Simulation summary

ScCu4In (F-43m), holes by r2SCAN+SOC (remark: The undoped crystal's own electrons and holes change the coefficient by 10 μV/K or more up to 10²¹ per cm³ at 300 K, up to 10²¹ at 600 K and up to 10²¹ at 900 K, and the second set's often at heavier doping and lower temperature too. Those values hang on the overlap, and on giving electrons and holes the same relaxation time. r2SCAN can close a real gap. HSE06 gives these bands no gap) → maximum power factor per unit relaxation time (PF/τ) at room temperature 14 ×10¹⁰ W/(m K² s), maximum power factor per unit relaxation time (PF/τ) at 600 K 48 ×10¹⁰ W/(m K² s), maximum power factor per unit relaxation time (PF/τ) at 900 K 73 ×10¹⁰ W/(m K² s)
barium zinc niobium oxide (P-3m1) by r²SCAN → F_vib including zero-point energy at 50 K 55 meV atom⁻¹, F_vib including zero-point energy at 100 K 53 meV atom⁻¹, F_vib including zero-point energy at 200 K 40 meV atom⁻¹, F_vib including zero-point energy at 298 K 20 meV atom⁻¹, F_vib including zero-point energy at 600 K -82 meV atom⁻¹, F_vib including zero-point energy at 1000 K -274 meV atom⁻¹
Bi12TiO20 (I23), O 1s core level, reference: IrO2, in space group 136 by r²SCAN → EB referred to the valence-band maximum (VBM) 527.99 eV, XPS chemical shift -2.01 eV, initial-state CLS -2.84 eV, final-state part of the XPS binding energy shift 0.83 eV
cubic rubidium trifluorocadmate, positive charge carriers (holes) by HSE06+SOC → Seebeck coefficient (1e+18 cm⁻³ doping, 900 K) 783 uV/K, Seebeck coefficient (1e+19 cm⁻³ doping, 900 K) 584 uV/K, Seebeck coefficient (1e+20 cm⁻³ doping, 900 K) 386 uV/K, Seebeck coefficient (1e+21 cm⁻³ doping, 900 K) 187 uV/K
C2NiSr (Amm2) by HSE06+SOC → thermoelectric power of the undoped crystal parallel to the c axis at room temperature 528 uV/K, thermoelectric power of the undoped crystal parallel to the c axis at 600 K 348 uV/K, thermoelectric power of the undoped crystal parallel to the c axis at 900 K 303 uV/K
LiOH·H2O (C2/m) by r2SCAN+rVV10 → hull distance 0.0 meV atom⁻¹, E_coh per atom 3.78 eV/atom, volumetric mass density 1.59 g/cm³ [observed: density 1.51 g/cm³ (monoclinic)]
AlCuSTe (Cc), at 600 K by r²SCAN → third- to second-order force ratio F3/F2 in percent at classical thermal displacements 28, 100 × τ_4ph⁻¹/τ_total⁻¹ for heat-carrying modes 18, coherence contribution to lattice thermal conductivity in percent 4
O6SrWZr (P-31c), conduction electrons by HSE06+SOC (remark: The electrons are so heavy that they may hop rather than move in bands, which the calculation assumes) → maximum power factor per unit relaxation time (PF/τ) at room temperature 5.6 ×10¹⁰ W/(m K² s), maximum power factor per unit relaxation time (PF/τ) at 600 K 6.3 ×10¹⁰ W/(m K² s), maximum power factor per unit relaxation time (PF/τ) at 900 K 6.3 ×10¹⁰ W/(m K² s)